r²SCAN+rVV10 predicts that Ag substituting for Sn in SnTi3O7 (P21/m) (1 in 4) (remark: doubtful) has a total spin magnetic moment of the cell of 1 Bohr magnetons.
GGA-PBEsol gives a Sb_Zn center in wurtzite zinc sulfide (#186) (5.56% Sb-doped) a total spin magnetic moment of the cell of 0.996 Bohr magnetons and a maximum site-projected spin moment of 0.233 Bohr magnetons.
r²SCAN+SOC predicts that a Fe_Se center (site 1 of 2) in β-selenium dioxide (#26) (25% Fe-doped) has a total spin magnetic moment of the cell of 3.998 Bohr magnetons, a maximum site-projected spin moment of 3.194 Bohr magnetons and a largest absolute orbital contribution to an atom's magnetic moment of 0.006 Bohr magnetons.
DFT-LDA predicts that an In_Cd center (site 3 of 3) in cadmium iodide (#164) (1/12 substitution) (remark: doubtful: the moment doesn't fit the electron count, so bands are partly filled on this k-mesh) has a total spin magnetic moment of the cell of 0.555 Bohr magnetons and a maximum site-projected spin moment of 0.174 Bohr magnetons.
r²SCAN+rVV10 predicts that an In_Mo center (site 4 of 4) in Mo₄S₇Te (#156) (1/12 substitution) (remark: doubtful) has a total spin magnetic moment of the cell of 0.198 Bohr magnetons and a maximum site-projected spin moment of 0.041 Bohr magnetons.
r²SCAN gives a Cr_Y⁰ center in Y₂CrMnO₆ (#14) (40-site supercell) (remark: not the ground state) a total spin magnetic moment of the cell of 31 Bohr magnetons and a maximum site-projected spin moment of 3.442 Bohr magnetons.
r²SCAN+D3(BJ) predicts that a v_Cd⁰ center (site 2 of 2) in Mg₂CdZnO₄ (#6) (32-site supercell) has a total spin magnetic moment of the cell of 1.996 Bohr magnetons and a maximum site-projected spin moment of 0.510 Bohr magnetons.
r²SCAN+rVV10 predicts that a v_Br⁰ center in FrMnBr₃ (#194) (30-site supercell) (remark: not the ground state) has a total spin magnetic moment of the cell of 29 Bohr magnetons and a maximum site-projected spin moment of 4.499 Bohr magnetons.
r²SCAN gives Ga substituting for Zn in BeZn3Se4 (P-43m) (1 in 12) a total spin magnetic moment of the cell of 0.926 Bohr magnetons and a maximum site-projected spin moment of 0.246 Bohr magnetons.
PBEsol+SOC gives a v_Mg⁰ center (site 2 of 3) in Mg₃CdZn₂Se₆ (#8) (36-site supercell) (remark: doubtful: the moment doesn't fit the electron count, so bands are partly filled on this k-mesh) a total spin magnetic moment of the cell of 1.49 Bohr magnetons, a maximum site-projected spin moment of 0.191 Bohr magnetons and a largest absolute orbital contribution to an atom's magnetic moment of 0.019 Bohr magnetons.
GGA-PBEsol predicts that a v_O⁰ center (next to 1 Fe) in Ba₃FeO₄ (#167) (32-site supercell) has a total spin magnetic moment of the cell of 14 Bohr magnetons and a maximum site-projected spin moment of 2.986 Bohr magnetons.
r²SCAN predicts that a Ru_V center in tetragonal scheelite bismuth vanadate (1/4 substitution) (remark: doubtful: the moment doesn't fit the electron count, so bands are partly filled on this k-mesh) has a total spin magnetic moment of the cell of 1.667 Bohr magnetons and a maximum site-projected spin moment of 0.919 Bohr magnetons.
GGA-PBEsol predicts that a Fe_Rh center (7-fold site) in Nb₄Rh₅As₅ (#5) (1/10 substitution) has a total spin magnetic moment of the cell of 1 Bohr magnetons and a maximum site-projected spin moment of 0.898 Bohr magnetons.
r²SCAN predicts that a N_O center (6-fold site) in RbSr₂BiO₅ (#71) (1/20 substitution) has a total spin magnetic moment of the cell of 1 Bohr magnetons and a maximum site-projected spin moment of 0.737 Bohr magnetons.
optB88-vdW predicts that a v_P⁰ center (site 3 of 3) in InAl₃P₃As (#25) (64-site supercell) has a total spin magnetic moment of the cell of 1 Bohr magnetons and a maximum site-projected spin moment of 0.135 Bohr magnetons.
BEEF-vdW predicts that a Sb_Mn center in Li₂MnSnSe₄ (#82) (1/4 substitution) (remark: doubtful: the moment doesn't fit the electron count, so bands are partly filled on this k-mesh) has a total spin magnetic moment of the cell of 4.366 Bohr magnetons and a maximum site-projected spin moment of 4.248 Bohr magnetons.
r²SCAN gives a P_Mg center in antifluorite magnesium germanide (1/16 substitution) (remark: doubtful) a total spin magnetic moment of the cell of 0.333 Bohr magnetons and a maximum site-projected spin moment of 0.115 Bohr magnetons.
r²SCAN+D3(BJ)-ATM gives a Cd_Cu center in copper(I) tetracyanoborate (#215) (1/4 substitution) a total spin magnetic moment of the cell of 1 Bohr magnetons and a maximum site-projected spin moment of 0.027 Bohr magnetons.
GGA-PBEsol gives Na substituting for Mg (site 1 of 2) in CsMgH3 (R-3m) (8.33% Na) (remark: doubtful) a total spin magnetic moment of the cell of 0.357 Bohr magnetons and a maximum site-projected spin moment of 0.017 Bohr magnetons.
DFT-LDA gives a Sb_S center in sulfur trioxide (#14) (1/8 substitution) a total spin magnetic moment of the cell of 0.999 Bohr magnetons and a maximum site-projected spin moment of 0.374 Bohr magnetons.
mBEEF gives a Ge_Nb⁰ center in Nb₂Mn₃Ge (#166) (24-site supercell) (remark: doubtful) a total spin magnetic moment of the cell of 21.96 Bohr magnetons.
GGA-PBEsol predicts that Lu substituting for Ba (8-fold site) in Ba3SiO5 (I4/mcm) (1 in 12) has a total spin magnetic moment of the cell of 1 Bohr magnetons and a maximum site-projected spin moment of 0.106 Bohr magnetons.
r²SCAN gives a v_Sc⁰ center (site 1 of 2) in Sc₂InN₃ (#15) (36-site supercell) (remark: doubtful: the moment doesn't fit the electron count, so bands are partly filled on this k-mesh) a total spin magnetic moment of the cell of 2.884 Bohr magnetons and a maximum site-projected spin moment of 0.358 Bohr magnetons.
GGA-PBEsol gives a Pd_Ca center in dicalcium aluminate (#46) (6.25% Pd-doped) a total spin magnetic moment of the cell of 2 Bohr magnetons and a maximum site-projected spin moment of 1.194 Bohr magnetons.